At the r²SCAN level, silver(I) arsenate (Ag₃AsO₄) (No. 218) ((001) biaxial strain, ε = +3%) shows a lowest zone-center optical phonon frequency (negative if imaginary) of -30.65 1/cm.
According to PET-OMat-S (machine-learned potential), InNi₃ (No. 194) (+4.5% biaxial (11-20) strain at constant perpendicular cell length) has a lowest zone-center optical phonon frequency (negative if imaginary) of 70.31 1/cm.
At the r²SCAN level, AuCuSn (No. 139) shows a lowest zone-center optical phonon frequency (negative if imaginary) of 31.88 1/cm.
At the MACE-MPA-0 (machine-learned potential) level, Zr2RuSi2 (Immm) shows a lowest zone-center optical phonon frequency (negative if imaginary) of 122.9 1/cm.
According to r²SCAN, Sc₂Se (No. 186) (fixed Sc₂S cell) has a lowest zone-center optical phonon frequency (negative if imaginary) of 66.00 1/cm.
At the WC level, LiS₂Y (No. 141) shows a lowest zone-center optical phonon frequency (negative if imaginary) of 106.4 1/cm.
At the r²SCAN level, MoZn2Ga (P4/mmm) shows a lowest zone-center optical phonon frequency (negative if imaginary) of 148.9 1/cm, a basal-plane ρe-ph at 300 K of 33.12 micro-ohm cm, a phonon-limited resistivity along the c axis at 300 K of 55.67 micro-ohm cm, an electron-phonon mass enhancement parameter λ of 0.835 and an electronic mean free path at T = 300 K of 5.448 nm.
At the r²SCAN level, D022 InPd₃ (5 GPa) shows a lowest zone-center optical phonon frequency (negative if imaginary) of 142.0 1/cm.
According to MACE-MPA-0 (machine-learned potential), RhTiZr₂ (No. 123) has a lowest zone-center optical phonon frequency (negative if imaginary) of 102.7 1/cm.
According to rVV10, Cl (P21/c) (at 3 GPa) has a lowest zone-center optical phonon frequency (negative if imaginary) of 91.65 1/cm.
At the vdW-DF2 level, AgLaOSe (No. 129) shows a lowest zone-center optical phonon frequency (negative if imaginary) of 18.04 1/cm.
According to PBEsol, yttrium indium oxide (YInO₃) (No. 62) has a lowest zone-center optical phonon frequency (negative if imaginary) of 28.87 1/cm, a mean clamped-ion dielectric constant of 4.664 and a n_avg (long-wavelength limit, mean over directions) of 2.160.
At the HSE06 level, NNb₂Ta (No. 12) shows a lowest zone-center optical phonon frequency (negative if imaginary) of 132.6 1/cm.
According to r²SCAN, LaMoO₆Ra₂ (No. 225) (-1.5% biaxial (001) strain at constant perpendicular cell length) has a lowest zone-center optical phonon frequency (negative if imaginary) of -54.30 1/cm.
According to SG4, PdSn (P63/mmc) has a lowest zone-center optical phonon frequency (negative if imaginary) of 114.0 1/cm.
At the GFN1-xTB (tight binding) level, As₂Ga₄PSb (No. 121) shows a lowest zone-center optical phonon frequency (negative if imaginary) of 54.09 1/cm.
According to PET-OMat-S (machine-learned potential), PdSbSn (No. 216) has a lowest zone-center optical phonon frequency (negative if imaginary) of 103.3 1/cm.
According to PBEsol, Zr2S (P63/mmc) (+1.5% uniaxial strain along [0001]) has a lowest zone-center optical phonon frequency (negative if imaginary) of 75.79 1/cm.
At the HSE06+D3(BJ) level, rubidium hexachlorozirconate (Rb₂ZrCl₆) (No. 148) shows a lowest zone-center optical phonon frequency (negative if imaginary) of 22.13 1/cm.
At the LDA level, FMnSe (No. 156) shows a lowest zone-center optical phonon frequency (negative if imaginary) of 157.1 1/cm.
At the MACE-MPA-0+D3(BJ) (machine-learned potential) level, O1-nickel dioxide (No. 164) (applied [1-100]–[0001] shear of +3.6%) (remark: doubtful: it relaxed to a cell whose proportions differ from the given one's by over 8%) shows a lowest zone-center optical phonon frequency (negative if imaginary) of 432.3 1/cm.
According to r²SCAN, CdIn₂N₈P₂Zn₃ (No. 1) has a lowest zone-center optical phonon frequency (negative if imaginary) of 98.60 1/cm.
At the HSE06 level, N₃Y₂Zr (No. 164) (8 GPa) shows a lowest zone-center optical phonon frequency (negative if imaginary) of 145.6 1/cm.
At the HSE06 level, CrMo4 (R-3m) shows a lowest zone-center optical phonon frequency (negative if imaginary) of 219.2 1/cm.
At the LDA level, CdGaSbTe (R3m) (+2.25% biaxial strain in the (0001) plane, other dimensions held) shows a lowest zone-center optical phonon frequency (negative if imaginary) of 36.69 1/cm.
At the vdW-DF3-opt1 level, alpha-nitrogen (No. 205) (4.5 GPa) (remark: doubtful: the result may have an error that comes from the set-up or the analysis) shows a lowest zone-center optical phonon frequency (negative if imaginary) of 40.19 1/cm.
According to PBEsol, BeCdSeTe (No. 25) ((100) biaxial strain, ε = +0.5%) has a lowest zone-center optical phonon frequency (negative if imaginary) of 64.60 1/cm.
According to PET-OMAD-S (machine-learned potential), BaPb3Te4 (Cmmm) has a lowest zone-center optical phonon frequency (negative if imaginary) of 12.99 1/cm.
At the LDA level, Pb3SnS2Se2 (Cmmm) (at 2 GPa) shows a lowest zone-center optical phonon frequency (negative if imaginary) of -39.66 1/cm.
At the PET-OMAD-S (machine-learned potential) level, scheelite-type calcium molybdate (No. 88) (under uniaxial strain of -1.5% in the [110] direction) shows a lowest zone-center optical phonon frequency (negative if imaginary) of 102.7 1/cm.
At the PET-MAD-S 1.6 (machine-learned potential) level, HfRh₄SiZn₂ (No. 123) shows a lowest zone-center optical phonon frequency (negative if imaginary) of 97.52 1/cm.
At the PBEsol level, Mg2Cd3S5 (R3m) (+1.5% biaxial strain in the (0001) plane) shows a lowest zone-center optical phonon frequency (negative if imaginary) of 31.24 1/cm, a mean clamped-ion dielectric constant of 5.355, a n_avg (long-wavelength limit, mean over directions) of 2.314 and a refractive index difference ne − no of -0.047.